Computed values

## the reaction Ru(C2H5)Cp(CO)2* + O* → Ru(CH3CH)Cp(CO)2* + OH* on Ru(0001) precovered with 5.0 O per nm², 1.59 nm² cell
harmonic transition-state theory on r²SCAN+rVV10//rev-vdW-DF2 results
remark: the same calculation in rev-vdW-DF2 missed its lab check on clean surfaces' barriers; may be too fast, as any rise to the separated fragments isn't counted
log10 of the forward rate constant in s⁻¹ (200 °C, per site at unit coverages): 1.4
log10 of the forward rate constant in s⁻¹ (300 °C, per site at unit coverages): 3.4
log10 of the forward rate constant in s⁻¹ (400 °C, per site at unit coverages): 4.8

## the reaction CHC(O)CC(O)O* → CHC(O)CCO* + O* on Ir(100)
harmonic transition-state theory on r²SCAN+rVV10//rev-vdW-DF2 results
remark: the same calculation in rev-vdW-DF2 missed its lab check on barriers
log10 of the forward rate constant in s⁻¹ (200 °C): 6.4
log10 of the forward rate constant in s⁻¹ (300 °C): 7.6
log10 of the forward rate constant in s⁻¹ (400 °C): 8.4
log10 of the backward rate constant in s⁻¹ (300 °C, per site at unit coverages): 10.3

## (CH3)3CNH2(ads) → (CH3)3CNH(ads) + H(ads) on Mo(110) at a NH precoverage of 10.7 nm⁻², A = 1.12 nm²
harmonic transition-state theory on rev-vdW-DF2 results
remark: this method missed its lab check on clean surfaces' barriers; may be too fast, as any rise to the separated fragments isn't counted
log10 of the forward rate constant in s⁻¹ (200 °C): 2.8
log10 of the forward rate constant in s⁻¹ (300 °C): 4.6
log10 of the forward rate constant in s⁻¹ (400 °C): 5.9
log10 of the reaction probability per collision from the gas (300 °C, if the layer doesn't block it): -8.0

## HCOOH(ads) → COOH(ads) + H(ads) on Rh(111) at a CH2CHCH2 precoverage of 3.0 nm⁻², A = 1.01 nm²
harmonic transition-state theory on RPBE//rev-vdW-DF2 results
remark: the reactant is unbound in this method, so this means little
log10 of the forward rate constant in s⁻¹ (200 °C): 7.2
log10 of the forward rate constant in s⁻¹ (300 °C): 8.1
log10 of the forward rate constant in s⁻¹ (400 °C): 8.8

## the reaction Ni(CH2CHCH2)(CH2CHCH)* → Ni(CH2CHCH2)* + CH2CHCH* on Al-terminated NiAl(100)
harmonic transition-state theory on optB88-vdW//rev-vdW-DF2 results
remark: the same calculation in rev-vdW-DF2 missed its lab check on barriers
log10 of the forward rate constant in s⁻¹ (200 °C): 7.8
log10 of the forward rate constant in s⁻¹ (300 °C): 8.8
log10 of the forward rate constant in s⁻¹ (400 °C): 9.5
log10 of the backward rate constant in s⁻¹ (300 °C, per site at unit coverages): 5.1